crystal & space group & case & method & remark & result \\
\hline
Nb4Ta3Mo2 & #164 & at a pressure of 4 GPa & TM & doubtful & near-Fermi-level density of states (DOS, window half-width ≈ 0.2 eV) 0.999 states/eV per atom \\
VW8 & I4/mmm & +3.6% shear strain between [100] and [001] & BEEF-vdW & - & near-Fermi-level density of states (DOS, window half-width ≈ 0.2 eV) 0.409 states/eV per atom; energy relative to the unstrained structure 8.600 meV/atom; shear stress 4.866 GPa \\
Ti5C4O & #166 & - & SOGGA & - & near-Fermi-level density of states (DOS, window half-width ≈ 0.2 eV) 0.386 states/eV per atom \\
CrB & Cmcm & +1.5% shear strain between [001] and [010] & HSE06 & - & near-Fermi-level density of states (DOS, window half-width ≈ 0.2 eV) 0.414 states/eV per atom; average electron speed at the Fermi level 4.900 10⁵ m/s; energy relative to the unstrained structure 1.351 meV/atom; shear stress 3.645 GPa \\